DFT results

Formula & Case & Theory & Remark & Result \\
\hline
bare zinc-blende ZnS(110) & O atom (bonded to H and C, and to Zn of the surface; donating an H bond to S) of intact adsorbed EtOH, coverage 0.82 per nm² & r2SCAN+rVV10 & - & bond length O-H 0.97 Å; bond length O-C 1.45 Å; bond length O-Zn (to the surface) 2.08 Å; hydrogen-bond length from H to its acceptor (donated to S) 2.56 Å; height above the adsorbate-free surface's top heavy atom 1.3 Å \\
hydroxylated monoclinic ZrO2(-111), with 4.5 bridging OH per nm² & surface O atom (bonded to H and Zr, and to W of the adsorbate; 0.5 Å above the adsorbate-free surface's top heavy atom) beside intact adsorbed WF6, coverage 0.75 per nm² & r2SCAN+rVV10 & a bond of the surface opens & bond length O-H 0.97 Å; bond length O-Zr 2.27 Å; bond length O-W (to the adsorbate) 2.03 Å \\